With harmonic transition-state theory on rev-vdW-DF2, we obtain for CH₃NCH₂(a) → CH₃NCH(a) + H(a) on the Si-terminated (111) face of CoSi₂ (remark: this method missed its lab check on barriers) a log10(k_f/s⁻¹) at 200 °C of 7.0, a log10(k_f/s⁻¹) at 300 °C of 8.3, a log10(k_f/s⁻¹) at 400 °C of 9.2, a log10 of the reverse rate constant in s⁻¹ at 300 °C, per site at unit coverages of 5.8 and a log₁₀ of the surface reaction probability per collision from the gas phase at 300 °C of 0.0.
Calculations on Hf₀.₅Zr₀.₅O₂:La (6.25 cat%) in the monoclinic P21/c phase with compensating V_O on 1.56% of sites (Hf₁₅Zr₁₅La₂O₆₃ SQS supercell, one configuration, matched to the polar phase's (111) plane at +3% biaxial strain, own lowest-energy orientation) with PBEsol (remark: not checked against measurements) yield a relative energy (polar Pca2_1 film = 0) of -40.5 meV per formula unit.
Calculations on the reaction Si-C + NH3 → Si-NH2 + H-C of one molecule with one Si-C bond in a-SiBCN (8 at.% H, Si₂₈B₂₄N₅₄C₈H₁₀ supercell) (single typical site: bond length 1.82 Å, Si under attack with 3 N and 1 C neighbors, departing C with 2 B and 2 Si neighbors and angles to the bond of 104°, 111° and 119°) with r2SCAN on r2SCAN+rVV10 geometries (remark: not checked against measurements; the glass is a bond-switching model; other bonds change too; this glass's gap and easiest reactions may be those of defects) yield an E(pre-reaction complex) − E(empty glass) − E(free molecule) of 8.63 eV.
Calculations on a Zn atom (bonded to 5 O; 3.48 Å from the defect) at interstitial H (charge +1; as a hydroxyl; nearest metals Zn at 2.5 Å, In at 2.8 Å, In at 2.8 Å, Ga at 3.0 Å and In at 3.1 Å) in a-InGaZnO₄ (cooling rate 270 K/ps) with LAK on r2SCAN geometries (remark: such values missed their lab check; a learned potential made the glass) yield a QCC C_Q for Zn-67 of 33.3 MHz.
Calculations on an osmium dopant on a silicon site (OsSi) in α-quartz SiO₂ (space group P3₂21) (M_tot = 2 μ_B at q = 0, M_tot = 3 μ_B at q = -1, metastable state at q = 0) with HISS (remark: a lower electronic state was found; from an extrapolated curve; such barriers missed their lab check, and real ones can be far lower) yield a classical hole capture barrier at charge -1 from the configuration coordinate diagram of 2.47 eV.
Calculations on F(ads) on CoAl(110), Al/Co-terminated with rev-vdW-DF2 yield a ΔE_ZPE,ads of 0.04 eV, a net atoms-in-molecules (AIM) charge of the adsorbate of -0.85 e, an adsorption-induced work function change at a coverage of one adsorbate per 0.91 nm² of 0.12 eV and a top harmonic vibrational frequency of the adsorbed species of 431 cm⁻¹.
Calculations on the [Ru(C₂O₄)(H₂O)₄]⁺/⁰ couple in water (ligand, in any protonation state: oxalate) with LC-ωPBE-D3(BJ)/SMD//B3LYP-D4 with no outer waters and a literature proton hydration energy (remark: the same calculation in ωB97M-V/SMD missed its lab check; the method's mean absolute error on like measurements is 0.44 V) yield a standard-state reduction potential referenced to SHE of 0.17 V.
Calculations on the reaction RuO4 → Ru* + O* + O* + O* + O* (in which further bonds part too) on bare (001) face of TiSi₂ in the C54 structure (Strukturbericht notation) (surface cell area 1.57 nm²) with r2SCAN+rVV10 (remark: this method missed its lab check on barriers; a higher saddle may lie on the way; a lower path may exist; other bonds change too; the slab has a lower form) yield a saddle-point energy relative to the isolated reactants of -11.02 eV and a largest barrier from a minimum on the path itself of 0.11 eV.
Calculations on the reaction Mo(CH2CHCH2)Cp(CO)2* + O* → MoCp(CO)2* + CH2CH(CH2)O* on Mo(110) with harmonic transition-state theory on RPBE//rev-vdW-DF2 (remark: only an estimate, as no saddle converged) yield a log10 of the forward rate coefficient in s⁻¹ per surface site at 200 °C, for unit coverages of the reactants of -0.6, a log10 of the forward rate coefficient in s⁻¹ per surface site at 300 °C, for unit coverages of the reactants of 2.0, a log10 of the forward rate coefficient in s⁻¹ per surface site at 400 °C, for unit coverages of the reactants of 3.8 and a log10 of the reverse rate constant in s⁻¹ at 300 °C, per site at unit coverages of 5.9.
With CCSD(T)//ωB97X-D3(BJ), we obtain for gaseous InH2(OiPr) (name: dihydrido(isopropoxo)indium) (remark: not checked against measurements) a vertical ionization energy of 9.47 eV, a first adiabatic ionization energy of 8.74 eV, an electron affinity (vertical) of 0.15 eV, an electron affinity (adiabatic) of 0.72 eV and an E(neutral) − E(anion) at the anion's equilibrium geometry of 1.54 eV.
Calculations on the reaction O-H* + Ru(EtCp)2 → O-Ru(EtCp)* + EtCpH (Ru(EtCp)2 = bis(ethylcyclopentadienyl)ruthenium) at a full inhibitor layer of bis(dimethylamino)dimethylsilane (bound by SiMe2(NMe2)2 + H* → SiC4H12N* + C2H7N; 2.3 per nm²) on hydroxylated m-ZrO₂(1̄11) with 4.5 × 10¹⁴ bridging OH/cm² (supercell area 1.33 nm², p_gas = 10 Pa) with transition-state theory on rev-vdW-DF2//r2SCAN+rVV10 (remark: not checked against measurements; from a constrained structure, not a true saddle; the final products' energy is unknown; the reference layer relaxed to a lower form; with estimated vibrations) yield a log10(r_net / s⁻¹) per site at 150 °C, competing reactions neglected of -78.3, a log10(r_net / s⁻¹) per site at 250 °C, competing reactions neglected of -63.7 and a log10(r_net / s⁻¹) per site at 350 °C, competing reactions neglected of -53.8.
With rev-vdW-DF2//r2SCAN+rVV10, we obtain for the reaction SiH2Cl2(g) → SiHCl2* + H* (dissociative adsorption) at two bonded surface atoms (bare Ge and bare Ge) on otherwise H-covered Si(110) (1.25 nm² cell) (remark: not checked against measurements) an adsorption energy before reaction, E(adsorbed) − E(separated) of -0.38 eV and an E(product) − E(separated reactants) of -1.53 eV.
With CCSD(T)//PBE0-D3(BJ), we obtain for the gas-phase reaction InH2(SiMe3) → InH + SiHMe3 (remark: not checked against measurements) an enthalpy of reaction at 298 K of 0.5 kJ mol⁻¹.
Calculations on the clean RuAl(110) surface after uptake of 12.0 Cl atoms/nm² (1.00 nm² supercell) with RPBE//r2SCAN+rVV10 (remark: a rebuilt layer, which a real surface needn't reach; r2SCAN+rVV10 missed its lab check on level shifts; r2SCAN+rVV10's magnetism here may be an artefact) yield a work function of 6.47 eV and a work function change relative to the unmodified surface of 1.89 eV.
With ωB97M-V without VV10//ωB97X-D3(BJ), we obtain for gaseous WOCl4(AsH3) (name: (arsine)tetrachlorooxotungsten) a permanent electric dipole moment of 3.46 D.
With optB88-vdW//rev-vdW-DF2, we obtain for cyclo[CCHCHCHCH]* -> CHCHCHCCH* on Hf/N-terminated HfN(100) (remark: the same calculation in rev-vdW-DF2 missed its lab check; the program warned about an electronic state) an activation energy from the adsorbed reactant of 1.87 eV.
Calculations on the gas-phase reaction Zn(hfac)2 + H2O → Zn(OH)(hfac) + Hhfac (hfac: hexafluoroacetylacetonato) with ωB97M(2)//PBE0-D3(BJ) (remark: not checked against measurements) yield an enthalpy of reaction at 298 K of 112.0 kJ mol⁻¹.
With r2SCAN+rVV10, we obtain for a shorted thin-film capacitor of wurtzite-structured AlN(0001) with Ti-terminated TiN(111) as top and bottom electrodes (8 cation layers, rock-salt TiN strained to match the film, abrupt interfaces, single domain, layers numbered along the polarization direction) (remark: not checked against measurements) an avg. cation Bader charge, cation plane no. 7 of 2.40 e and an avg. cation Bader charge, cation plane no. 8 of 1.46 e.
With HSE06 on r2SCAN geometries, we obtain for an In atom (bonded to 5 O; 3.03 Å from the defect) at interstitial H (charge -1; as H on metal; nearest metals Zn at 1.7 Å, Ga at 1.9 Å, Zn at 2.6 Å, Ga at 2.9 Å and In at 3.0 Å) in In-Ga-Zn oxide (amorphous, 1:2:1 metal atomic ratio) (remark: such values missed their lab check, which had only other elements; a learned potential made the glass; usually not the lowest form at this charge; includes a lasting rearrangement of the glass) a ¹¹⁵In NMR quadrupolar coupling parameter C_Q of -293 MHz.
Calculations on gaseous ZrO(OH)2 (name: dihydroxooxozirconium) with r2SCAN-D4//ωB97X-D3(BJ) (remark: not checked against measurements) yield a vertical ionization energy of 10.12 eV, a first adiabatic ionization energy of 9.22 eV, an electron affinity (vertical) of 0.95 eV, an electron affinity (adiabatic) of 1.17 eV and an E(neutral) − E(anion) at the anion's equilibrium geometry of 1.20 eV.
Calculations on SiBr₄ adsorption on OH- and H-covered Si(100)-2×1, one OH and one H per dimer, all OH on the same side of the row (coverage 0.85 × 10¹⁴ cm⁻², molecular state) with r2SCAN+rVV10 (remark: not checked against measurements) yield an E_ads (negative for stable adsorption) of -0.46 eV.
With r2SCAN, we obtain for substitutional Zn on the Sc site at the Σ5 (210)[001] symmetric tilt grain boundary in L1₂-ordered Al₃Sc (Sc-site substitution at the loosest site, GB area per solute 1.12 nm²) (remark: not checked against measurements; the solute relaxes over 1 Å off that site) an impurity segregation energy with respect to a substitutional lattice site in bulk Al₃Sc (negative if bound) of -0.68 eV.
With r2SCAN, we obtain for wurtzite Zn0.67Mg0.33O with In on 8.33% of the cation sites and compensating vacancies on 4.17% of the cation sites (stress-free, one quasi-random Zn26Mg16In4O48 cell) (remark: not checked against measurements) a static dielectric tensor component ε_11 = ε_22 at constant strain (3 ∥ c) of 7.44 and a clamped static relative permittivity along the c axis of 11.40.
Calculations on the gas-phase dissociative electron attachment e⁻ + SiH2(OSiMe3) → SiH2 + OSiMe3⁻ with B2GP-PLYP-D3(BJ)//ωB97X-D3(BJ) (remark: not checked against measurements) yield a thermochemical onset at 0 K of 1.68 eV.
With PBE0-D3(BJ)//ωB97X-D3(BJ), we obtain for the pre-reactive complex for gas-phase ligand exchange between MoOCl₄ and AlH₃ to form MoH(O)Cl₃ and AlH₂Cl (multiplicity: singlet) (remark: not checked against measurements) an enthalpy relative to the separated reactants at 298 K of -76.5 kJ mol⁻¹.
Calculations on tetrakis(dimethylamido)titanium adsorbed on a full inhibitor layer of bis(dimethylamino)dimethylsilane (bound by SiMe2(NMe2)2 → SiC6H17N2* + ½ H2; 1.9 per nm²) on clean Ru(0001) (surface cell area 1.57 nm²) with r2SCAN+rVV10 (remark: not checked against measurements) yield a molecular adsorption energy (negative if bound) of -0.69 eV.
Calculations on a Si atom (bonded to 4 O at 1.61 to 1.64 Å; 5.5 Å into the amorphous SiO2 from the interface) in a stack of Si(111) with an overlayer of SiO₂ (model 2) with HSE06 ΔSCF (remark: atoms' shifts narrowly missed their lab check; one small model of the interface; the frozen core made Si's shifts 12% too large in test molecules; includes this model's interface dipole) yield a ΔBE(Si 2p) vs. the mean in the Si interior of 4.17 eV.
With HSE06 on r2SCAN geometries, we obtain for interstitial K in amorphous ZrSiO₄ (q = +1, mean over supercells) (remark: not checked against measurements; a learned potential made the glass) an energy barrier to migrate 10 Å from the most stable site of 2.98 eV.
With r2SCAN, we obtain for a vanadium dopant on a hafnium site in baddeleyite-type HfO₂ (defect charge of +1) a V self-force constant along the softest principal axis of 19.5 eV/Å², an on-site force constant of V along the intermediate principal axis of 24.2 eV/Å² and an on-site force constant of V along the stiffest direction of 29.8 eV/Å².
Calculations on an O atom (bonded to 3 Ga; to 1 In and 2 Ga without the defect; 2.37 Å from the defect) at an O vacancy holding two H (charge 0; as two H on metals; the missing O was bonded to 4 Ga; nearest metals Ga at 1.6 Å, Ga at 2.1 Å, Ga at 2.3 Å, Ga at 2.3 Å and Ga at 3.2 Å) in amorphous In-Ga oxide (In:Ga = 1:2) with HSE06 on r2SCAN geometries (remark: such values missed their lab check; a learned potential made the glass) yield a C_Q (e²qQ/h) of ¹⁷O of -3.61 MHz.
With ωB97M-V/SMD//B3LYP-D4, we obtain for HF-assisted water attack on SiH(SiH₃)₂–Br (molecular model of halogen-etched silicon) with Si–Br bond rupture in aqueous solution (3 additional explicit water molecules, 1 M etchant, associative mechanism) (remark: this method missed its lab check) a relative electronic energy of the pre-reactive complex (separated reactants set to zero) of -29.7 kJ mol⁻¹, an electronic energy of the adduct intermediate relative to the separated reactants of -42.5 kJ mol⁻¹, a second-transition-state electronic energy ΔE measured from the isolated reactants (Si–Br bond scission accompanied by 2 H transfers) of -34.6 kJ mol⁻¹ and an electronic energy change from the isolated reactants to the product complex of -57.3 kJ mol⁻¹.
Calculations on gaseous Zn(OiPr) (name: isopropoxozinc) with ωB97M-V//ωB97X-D3(BJ) yield a Zn 4s weight in the excess-electron MO of the relaxed anion of 66 %, an O 2p weight in the excess-electron MO of the relaxed anion of 20 %, a proportion of the additional electron's orbital in the relaxed negative ion not described by the free atoms' occupied shells of 9 % and an rms radius of the anion orbital holding the extra electron after geometry relaxation of 2.1 Å.